Computed values

Compound, Case, Theory, Remark, Result
amorphous Al2O3 bearing 7.2 OH groups per square nanometer, "surface O atom (bonded to H and 2 Al, and to Hf of the adsorbate; donating an H bond to O; 1.2 Å below the adsorbate-free surface's top heavy atom) beside intact adsorbed Hf(NEtMe)4, coverage 0.45 per nm²", HSE06 ΔSCF on r2SCAN+rVV10 geometries, "its lab check passed, but had no case like this; one small patch, and a learned potential made the glass; the surface is metastable, as it has a lower form; at best metastable, as a reacted form is lower", "O 1s core ionization energy (relative to the vacuum level of the surface with no adsorbate, calibrated using one experimental peak) 537.15 eV; O 1s binding energy shift relative to the substrate peak 1.16 eV"
aminated m-HfO2(001) with 3.8 bridging NH2/nm² and 3.8 bridging OH/nm², "surface O atom (bonded to H and 2 Hf; donating an H bond to O; 0.4 Å below the adsorbate-free surface's top heavy atom) beside reacted hexafluorobutadiene (split into C4F5 (on O) and F (on Hf)), coverage 0.95 per nm²", r2SCAN ΔSCF on r2SCAN+rVV10 geometries, "its lab check passed, but had no case like this; the surface is metastable, as it has a lower form; other products may be lower", "O 1s core ionization energy (relative to the vacuum level of the surface with no adsorbate, calibrated using one experimental peak) 536.00 eV; O 1s binding energy shift relative to the substrate peak 1.29 eV; initial-state contribution to the O 1s core-level shift relative to the substrate peak 0.44 eV; screening component of the substrate-referenced oxygen 1s binding-energy shift 0.85 eV"